At the DFT-PBEsol level, a Co-for-Fe substitution (next to 4 Fe and 8 Ni) in MnFe₆PtNi₂ [P4mm] (16.7% Co) (remark: doubtful) shows a DOS within ~0.4 eV of E_F of 1.139 states/eV per atom, a spin polarization around the Fermi energy of -29.45 %, a M_tot per cell of 12.87 Bohr magnetons and a largest local magnetic moment (spin contribution) of 2.650 Bohr magnetons. At the DFT-PBEsol level, Au₄Cu₃Ga [Fmmm] shows a DOS within ~0.4 eV of E_F of 0.301 states/eV per atom. At the DFT-HSE06 level, neutral Mg on the Au site in MgAuCu₂ [P4/mmm] (32-atom cell) shows a DOS within ~0.4 eV of E_F of 0.249 states/eV per atom. According to DFT-PBEsol, the neutral In vacancy (6-fold site) in In₃Sn₃Se₈ [R-3m] (28-atom cell) has a DOS within ~0.4 eV of E_F of 0.451 states/eV per atom. According to DFT-HSE06, a B-for-C substitution in CaMo₂Ge₂C [P4/mmm] (1 in 4) has a DOS within ~0.4 eV of E_F of 0.286 states/eV per atom. At the DFT (LDA) level, MgTiNi₄ [F-43m] shows a DOS within ~0.4 eV of E_F of 0.838 states/eV per atom. According to DFT-PBEsol, La₂Pt₂Pd₄B [I4/mmm] has a DOS within ~0.4 eV of E_F of 0.352 states/eV per atom. According to DFT-PBEsol, the neutral Zr vacancy in Zr₃Ti₃GaSb₂ [P-62m] (27-atom cell) has a DOS within ~0.4 eV of E_F of 0.776 states/eV per atom. At the DFT-PBEsol level, a W-for-Ti substitution (site 2 of 2) in TiTaC₂ [P2/m] (1 in 6) shows a DOS within ~0.4 eV of E_F of 0.319 states/eV per atom. According to DFT (LDA), Mn₆Co₅Ni [Immm] has a DOS within ~0.4 eV of E_F of 0.894 states/eV per atom, a spin polarization around the Fermi energy of 60.28 % and a largest local magnetic moment (spin contribution) of 3.158 Bohr magnetons. At the DFT-PBEsol level, the neutral In vacancy (site 1 of 2) in Au₂In₂BiSb [P-4m2] (24-atom cell) shows a DOS within ~0.4 eV of E_F of 0.420 states/eV per atom. At the v2-sregTM level, a neutral B vacancy (site 3 of 4) in GaB4P5 [R3m] (40-atom cell) shows a DOS within ~0.4 eV of E_F of 0.149 states/eV per atom.